Calculated properties

According to GGA-PBEsol, niobium replacing tantalum (NbTa) (site 2 of 2) in Ta₂TiZrSi₈ (space group Pmm2) (1 out of 8) has a substitution energy of -0.39 eV.

At the LDA level, phosphorus replacing oxygen (PO) (next to 3 Mg and 1 Zn) in ZnMgO₂ (space group Pmc2₁) (1 out of 16) (remark: doubtful: it includes the strain energy of another functional's geometry) shows a substitution energy of 7.70 eV.

According to GGA-PBEsol, cadmium replacing indium (CdIn) (site 1 of 2) in SnInSb (space group R3m) (1 out of 8) has a substitution energy of 0.07 eV.

At the HSE level, germanium replacing arsenic (GeAs) (9-fold site) in Ru₆YAs₄ (space group P-6m2) (1 out of 12) shows a substitution energy of 0.40 eV.

According to LDA, zirconium replacing tantalum (ZrTa) in D022 Al₃Ta (1 out of 9) (remark: doubtful: it includes the strain energy of another functional's geometry) has a substitution energy of -0.58 eV.

According to WC, rhodium replacing silver (RhAg) in 3R-InAgO₂ (1 out of 7) (remark: doubtful: it includes the strain energy of another functional's geometry) has a substitution energy of 1.84 eV.

At the r²SCAN+rVV10 level, tellurium replacing tin (TeSn) in ilmenite SnZnO₃ (1 out of 8) shows a substitution energy of 3.53 eV.

At the PET-OMAD-S (machine-learned potential) level, aluminum replacing antimony (AlSb) in Ga₃Nb₃Ti₇Sb₃ (space group P-62m) (1 out of 6) shows a substitution energy of 0.56 eV.

According to r²SCAN, cadmium replacing gallium (CdGa) (site 1 of 5) in AlGa₅N₅As (space group P3m1) (1 out of 20) (remark: doubtful) has a substitution energy of 1.44 eV.

According to MS-PBEl, tin replacing gallium (SnGa) in Ga₂Ni₃La₂ (space group P2₁/m) (1 out of 8) (remark: doubtful: it includes the strain energy of another functional's geometry) has a substitution energy of 0.10 eV.

At the AM05 level, aluminum replacing mercury (AlHg) (site 4 of 4) in Hg₃Se₂Te (space group Pmm2) (1 out of 12) (remark: doubtful: it includes the strain energy of another functional's geometry) shows a substitution energy of -0.74 eV.

According to r²SCAN, selenium replacing tellurium (SeTe) (site 1 of 2) in BiSc₅Te₄ (space group C2/m) (1 out of 12) has a substitution energy of -1.13 eV.

According to GGA-PBEsol, Se substituting for P (site 1 of 3) in W2P3 (space group C2/m) (1 in 18) has a substitution energy of 0.47 eV.

At the GGA-PBEsol level, magnesium replacing antimony (MgSb) in Ag₅SbS₄ (space group Cmc2₁) (1 out of 4) shows a substitution energy of -1.00 eV.

According to GGA-PBEsol, manganese replacing iron (MnFe) (site 2 of 5) in CoFe₇B₄ (space group Amm2) (1 out of 21) has a substitution energy of -0.06 eV.

According to HSE, bismuth replacing mercury (BiHg) in HgCu₂SiSTe₃ (space group Cm) (1 out of 4) (remark: doubtful: it includes the strain energy of another functional's geometry) has a substitution energy of 1.21 eV.